1. TaSi2 (P6222), In migration by the vacancy mechanism, on Si's site, paired with a vacancy of Si: PBEsol on r²SCAN geometries (remark: the same calculation in r2SCAN missed its lab check) activation energy of diffusion at a fixed vacancy concentration 0.74 eV
2. interstitial H near the interface of Al2O3 on In-terminated InP(001), 9.1 Å into the InP from interface 1, the upper cation-terminated (001) face of InP against Al2O3, bonded to 1 P at charge +1, bonded to 1 In at charge -1: DFT-HSE06 (remark: one site in one model) net spin moment (charge state +1) 0.00 μB, length of the H atom's shortest bond, to P (charge state +1) 1.420 Å, intrinsic atomic orbital (IAO) charge of the H atom (charge state +1) -0.03 e
3. the aqueous cleavage of the Si-Br bond of Si(SiH3)3-Br (a cluster model of silicon after a halogen's etch) by H3PO4, 3 further explicit waters, etchant at 1 mol/L, associative path: r²SCAN-D4/SMD//B3LYP-D4 (remark: this method missed its lab check) Gibbs energy barrier at 25 °C (largest rise from the reactants or any minimum reached first) 31.9 kJ/mol, log10 of the Eyring rate per bond in s⁻¹ (25 °C, 1 mol/L of etchant) 7.2
4. hydrolysis of the Si–Ge bond in the SiGe cluster model Si(GeH<sub>3</sub>)(OH)<sub>2</sub>-GeH<sub>3</sub> by H2O in aqueous solution, no further explicit waters, etchant at 1 mol/L, an alternative to the lowest path found, direct path with no adduct: ωB97M-V/C-PCM//B3LYP-D4 (remark: this method missed its lab check; ωB97M-V's barriers for Ge and SiGe are far above those from measured etch rates) Gibbs energy barrier at 25 °C (largest rise from the reactants or any minimum reached first) 131.2 kJ/mol
5. one additional B atom incorporated in an amorphous WN matrix, in one cell, at the highest saddle of the easiest endless path, with nearby atoms N 1.46, W 2.07, W 2.15, W 2.39 Å away: DFT-r2SCAN (remark: a learned potential made the glass) Bader charge of B 0.62 e, rough partial volume of B 6.9 Å³, largest displacement of a host atom (one of W) 0.58 Å
6. Al substituting for Ru at the Σ9 (221)[1-10] symmetric tilt grain boundary in CsCl-type RuAl, substituting for Ru 1.3 Å from the boundary plane, one antisite atom per 0.80 nm²: DFT-r2SCAN (remark: not checked against measurements) segregation energy from a substitutional site in bulk RuAl (negative if bound) -0.70 eV
7. c-indium oxide, point defect N<sub>i</sub>, charge +2, spin 1/2, about C1 symmetry, nucleus: In with 5 O at 2.11 to 2.16 Å, 3.28 Å from the atom with the most spin: DD-PBE0 on HSE06 geometries (remark: the isotropic part lacks core polarization) isotropic ¹¹⁵In hyperfine coupling a 40.8 MHz, axial ¹¹⁵In hyperfine coupling b (A∥ = a + 2b) 2.63 MHz
8. unmodified platinum (111), ordered monolayer of the phosphonic acid C6H6F9O3P (R-PO(OH)2 → RPO3H* + ½ H2, R = 1H,1H,2H,2H-perfluorohexyl), 3 × 10¹⁴ molecules/cm², 1 per cell: r²SCAN+rVV10 on rev-vdW-DF2 geometries (remark: this kind of calculation missed its lab check; such changes were mostly too negative) change in work function on coating -0.11 eV
9. zinc-blende GaAs (F-43m), Ga on As's site next to Zn on Ga's site, charge 0, spin 1/2, about Cs symmetry, nucleus: Zn with 3 As at 2.39 to 2.40 Å, part of the defect, 3.13 Å from the atom with the most spin: PBEsol on HSE06 geometries (remark: probably depends on the cell's size) quadrupole coupling eQVzz/h of ⁶⁷Zn 49.7 MHz, net spin on the atom (in its Voronoi cell) 0.005 electrons
10. amorphous gallium zinc oxide with an atomic Ga:Zn ratio of 1:5, O atom (of a hydroxyl; neighbours Ga at 1.90 Å (which has 4 O), Zn at 2.19 Å (4 O), Zn at 2.41 Å (4 O); H at 0.991 Å; 0.99 Å from the defect) at interstitial H (charge +1; as a hydroxyl; nearest metals Zn at 2.4 Å, Ga at 2.5 Å, Zn at 2.6 Å, Zn at 2.6 Å and Zn at 2.8 Å): r²SCAN ΔSCF (remark: a learned potential made the glass; includes a lasting rearrangement of the glass; without the cell's charged background, about 0.2 eV higher per unit of positive charge) core-level O 1s binding-energy shift (relative to its element's mean in the defect-free film) 1.79 eV
11. dangling bond on an N atom bonded to two Si and one Ga, near Si<sub>3</sub>N<sub>4</sub>/polar-Al<sub>0.25</sub>Ga<sub>0.75</sub>N interfaces, 1.5 Å into the amorphous Si3N4 from interface 1, the metal face, (0001), of Al0.25Ga0.75N against Si3N4, total charge 0, reaction: N-H → bare N + H on a nearby anion: DFT-r2SCAN (remark: one path at one site in one model; only H's modes are counted; not checked against measurements) zero-point correction to the forward barrier (with hydrogen) -0.144 eV, zero-point correction to the forward barrier (with deuterium) -0.102 eV, zero-point correction to the reverse barrier (with hydrogen) -0.136 eV, zero-point correction to the reverse barrier (with deuterium) -0.096 eV, zero-point correction to the reaction energy (with hydrogen) -0.009 eV, zero-point correction to the reaction energy (with deuterium) -0.006 eV
12. polar orthorhombic hafnium oxide (Pca2<sub>1</sub>, No. 29), nearest-neighbor Sc<sub>Hf</sub>–Si<sub>Hf</sub> pair, charge -2, spin 1/2, about C1 symmetry, nucleus: Hf with 7 O at 2.09 to 2.23 Å, 3.32 Å from the atom with the most spin: PBEsol on HSE06 geometries (remark: the electron may be partly the host's own) net spin on the atom (in its Voronoi cell) 0.006 electrons
13. silanol-terminated SiO<sub>2</sub>(101) in the α-cristobalite structure, α<sub>OH</sub> = 4.9 OH/nm² (single silanols only), reaction O-H* + Ir(EtCp)(cod) → O-Ir(cod)* + EtCpH (first ligand exchange; cod = 1,5-cyclooctadiene), surface supercell of 1.63 nm²: r²SCAN+rVV10 (remark: this method missed its lab check on barriers; the path ends above the lowest product, and the step's own rise may be far lower; the saddle may be that of another motion) overall barrier (largest rise from any state to a later one, desorption included) 2.45 eV
14. α-alumina (R-3c, No. 167), point defect S<sub>O</sub>, charge state +4, S relaxed off-center, resembling an interstitial–vacancy pair: DFT-PBEsol on-site force constant of S (softest direction) 20.0 eV/Å², on-site force constant of S (intermediate direction) 30.0 eV/Å², on-site force constant of S (stiffest direction) 31.1 eV/Å²
15. aqueous-phase rupture of the Si-H bond of the Si model Si(SiH<sub>3</sub>)(OH)<sub>2</sub>-H by F⁻ accompanied by NH<sub>4</sub>⁺, associative reaction path, 1 M etchant as a preformed complex, 3 added explicit waters: LC-ωPBE-D3(BJ)/SMD//B3LYP-D4 (remark: this method missed its lab check) Gibbs energy of the reactant complex relative to the separated reactants (25 °C) 15.1 kJ/mol, Gibbs energy of the first transition state relative to the separated reactants (Si-F forms, 25 °C) 34.6 kJ/mol, Gibbs energy of the intermediate relative to the separated reactants (adduct, 25 °C) 29.1 kJ/mol, Gibbs energy of the second transition state relative to the separated reactants (Si-H breaks and H transfer, 25 °C) 72.1 kJ/mol, Gibbs energy of the product complex relative to the separated reactants (25 °C) -56.6 kJ/mol
16. the reaction CH3N(CH3)CH2CHN(CH3)CH3* → CH3N(CH3)CH2CH* + N(CH3)2* on Al-terminated NiAl(100): rev-vdW-DF2 (remark: not checked against measurements) reaction energy (each species adsorbed separately) -1.37 eV
17. NH<sub>3</sub>* → NH<sub>2</sub>* + H* on Mo(321) precovered with 3.0 (CH<sub>3</sub>)<sub>3</sub>CN/nm², A = 1.67 nm²: harmonic transition-state theory on r²SCAN+rVV10//rev-vdW-DF2 (remark: the same calculation in rev-vdW-DF2 missed its lab check on clean surfaces' barriers; the layer rearranges into a lower form than its reference; the layer has a lower arrangement that the search missed; counts from the reactant's rearranged layer; the top may be too high, as its layer is in a higher form than the reactant's; the search may have missed a lower arrangement of the layer) log10 of the forward rate constant in s⁻¹ (200 °C) 7.2, log10 of the forward rate constant in s⁻¹ (300 °C) 8.2, log10 of the forward rate constant in s⁻¹ (400 °C) 8.9
18. HfZrO4 (Pc), La on Hf's site next to Ta on Hf's site, polar orthorhombic phase, Hf and Zr in alternate (001) planes, charge -2: DFT-r2SCAN (remark: such values missed their lab check, which had only other elements; the ground state's spin is unsure) initial-state Zr 3d binding-energy shift from the perfect crystal (one atom 2.9 Å from the defect's centre) -0.90 eV, initial-state Zr 3d binding-energy shift from the perfect crystal (one atom 3.2 Å from the defect's centre) -0.15 eV, initial-state Zr 3d binding-energy shift from the perfect crystal (one atom 4.7 Å from the defect's centre) -0.45 eV
19. Gd,F-codoped polar orthorhombic ZrO<sub>2</sub> (Pca2₁) with Gd on 12.5% of cation sites and F on 6.25% of anion sites, 0 GPa, one Zr<sub>28</sub>Gd<sub>4</sub>O<sub>60</sub>F<sub>4</sub> quasirandom supercell, spatially uniform +P to −P switching, cross-plane oxygen motion through Pbcm: r²SCAN+rVV10 mean travel of the anions relative to the cations 0.732 Å, effective charge of an anion over its travel -1.88 e
20. In at the Σ5 (310)[001] symmetric tilt grain boundary in fcc Rh, one solute atom per 0.91 nm²: DFT-r2SCAN (remark: this method missed its lab check) segregation energy from a substitutional site in bulk Rh (negative if bound) (most stable site) -0.69 eV
21. bilayer of BiTeI (I-Bi-Te from the bottom) on BiTeI (Te-Bi-I from the bottom) in AbC CaB stacking, bottom-up stacking notation, uppercase anions: r²SCAN+rVV10 (remark: not checked against measurements) energy relative to AbC AbC stacking 77.13 meV per unit cell, interlayer spacing between the facing atomic planes 4.068 Å
22. layered hexagonal (held flat) AlN with Zn on 8.33% of the cation sites and Hf on 8.33% of the cation sites, clamped to the wurtzite phase's (0001) plane at +3% biaxial strain, one quasi-random Al40Zn4Hf4N48 cell: DFT-PBEsol (remark: not checked against measurements) lattice constant a 3.264 Å, lattice constant c 4.366 Å
23. Pd(111) (clean surface), Cl atom (bonded to 3 Pd of the surface; one of 2 alike) of reacted Cl2 (split into 2 × Cl (on Pd)), surface concentration Γ = 0.95 nm⁻²: r²SCAN on r²SCAN+rVV10 geometries (remark: other products may be lower) Bader charge of Cl (ground state) -0.38 e, Bader charge of Cl (with the core hole, counting its charge) 0.01 e, adsorbate's gain of Bader electrons with the core hole (which overstates the charge transfer) 0.63
24. a single Ni adatom at a close-packed step of Cu(100): DFT-PBEsol (remark: the same calculation in r2SCAN+rVV10 missed its lab check on barriers) hopping barrier on the upper terrace 0.854 eV, hopping barrier along the step's foot 0.491 eV, barrier for descending the step by a hop, from its upper edge 1.310 eV, Ehrlich-Schwoebel barrier by a hop (descent saddle less terrace saddle) 0.474 eV, barrier for descending the step by exchange, from its upper edge 0.537 eV, Ehrlich-Schwoebel barrier by exchange (descent saddle less terrace saddle) -0.299 eV
25. decomposition of MoF<sub>6</sub>* to MoF<sub>5</sub>* + F* over silicon-terminated tetragonal MoSi<sub>2</sub>(112) with preadsorbed hydrogen (7.3 atoms/nm²), A = 1.24 nm²: harmonic transition-state theory on rev-vdW-DF2 (remark: this method missed its lab check on clean surfaces' barriers; the surface itself rearranges; the layer rearranges into a higher form than its reference, and a lower one may exist; any barrier to entering the layer is left out; the saddle is mainly another motion than the bond's breaking; may be too fast, as any rise to the separated fragments isn't counted) log10 of the reaction probability per collision from the gas (300 °C, if the layer doesn't block it) 0.0
26. substitutional B on a Si site at the tetragonal MoSi<sub>2</sub>(110)/bcc Ta(110) coincidence interface, 1 solute per 1.06 nm², 3:7 surface unit cell match, twist angle 24.7°, Ta strain 1.4% and -3.1%: DFT-r2SCAN (remark: not checked against measurements; an idealized interface, with no sites tried inside the Ta; the conductor would break within itself first) free-surface segregation energy from a substitutional site in bulk MoSi2 (negative if bound) (solute on the MoSi2 fracture surface) -0.40 eV
27. rutile TiO2 (P42/mnm), Tc on Ti's site, charge -1, spin 1, about D2h symmetry, nucleus: Ti with 6 O at 1.92 to 1.98 Å, 3.6 Å from the atom with the most spin, mean of 4 alike: r²SCAN on HSE06 geometries (remark: hardly checked against measurements for such a metal; much of the isotropic part may be the PAW potential's error; the orbital term is left out, and may be large; in a test radical the isotropic part was over 25% off the all-electron value) isotropic ⁴⁷Ti hyperfine coupling a 0.08 MHz
28. a-In–Ga–Zn–O with cation ratio In:Ga:Zn = 1:4:1, O atom (of a hydroxyl; neighbours Ga at 2.03 Å (which has 5 O), Ga at 2.06 Å (5 O), In at 2.49 Å (5 O); H at 0.983 Å; 0.98 Å from the defect) at interstitial H (charge -1; as a hydroxyl; nearest metals Ga at 2.4 Å, Ga at 2.5 Å, Ga at 2.6 Å, Ga at 3.0 Å and In at 3.1 Å): DFT-r2SCAN (remark: such values missed their lab check; a learned potential made the glass; metals trap two of the electrons, and in HSE06 such forms are almost never as stable as charge +1) quadrupole coupling C_Q of ¹⁷O -5.76 MHz, field-gradient asymmetry η 0.29
29. amorphous gallium zinc oxide with an atomic Ga:Zn ratio of 2:1, O atom (bonded to 2 Ga and 1 Zn at 1.82 to 1.94 Å) (the higher in coupling of 2 such), pristine, quenched model 3: HSE06 on r²SCAN geometries (remark: such values missed their lab check; a learned potential made the glass) quadrupole coupling C_Q of ¹⁷O 5.97 MHz
30. Ge(100)-(2×1):H with one H per dimer atom, etch step (*Ge)2(*GeH)Ge• + CH2F2(g) → (*Ge)2(*GeH)GeF + CH2F(g) (the dangling bond taking F from CH2F2), in-plane cell area of 1.28 nm²: r²SCAN+rVV10 Ge-F distance at the transition state (a bond that the reaction forms) 2.04 Å, F-C distance at the transition state (a bond that the reaction breaks) 1.79 Å, lower bound on the transition state's imaginary frequency 626 cm-1
31. strontium fluoride (Fm-3m, No. 225), fluorite structure, uniaxial tension along [111], all other stress components relaxed: DFT-r2SCAN shortest Sr-F distance (among the unstrained crystal's neighbours, at the highest stress) 2.48 Å, longest Sr-F distance (among the unstrained crystal's neighbours, at the highest stress) 2.87 Å, shortest F-F distance (among the unstrained crystal's neighbours, at the highest stress) 2.97 Å, longest F-F distance (among the unstrained crystal's neighbours, at the highest stress) 3.00 Å
32. the reaction CH3NC(CH3)N* → CH3CNCH3* + N* on Ni/Si-terminated NiSi(010) (axes b < a < c): harmonic transition-state theory on RPBE//rev-vdW-DF2 log10 of the forward rate constant in s⁻¹ (200 °C) 0.7, log10 of the forward rate constant in s⁻¹ (300 °C) 2.7, log10 of the forward rate constant in s⁻¹ (400 °C) 4.2, log10 of the backward rate constant in s⁻¹ (300 °C, per site at unit coverages) -0.8